Compound & Case & Theory & Result \\
\hline
calcium and titanium co-doped GaN, hexagonal BN-like polymorph with planarity enforced, 4.17% and 4.17% of cation sites respectively & stress-free, one quasi-random Ga44Ca2Ti2N48 cell & r2SCAN+rVV10 & mean Bader net atomic charge on gallium 1.70 e; mean Bader net atomic charge on calcium 1.42 e; mean Bader net atomic charge on titanium 2.07 e; mean Bader net atomic charge on nitrogen -1.70 e \\
wurtzite GaN with Zn on 25% of the cation sites and Ti on 25% of the cation sites & stress-free, one quasi-random Ga24Zn12Ti12N48 cell & r2SCAN+rVV10 & mean Bader net atomic charge on gallium 1.66 e; mean Bader net atomic charge on zinc 1.13 e; mean Bader net atomic charge on titanium 2.03 e; mean Bader net atomic charge on nitrogen -1.62 e \\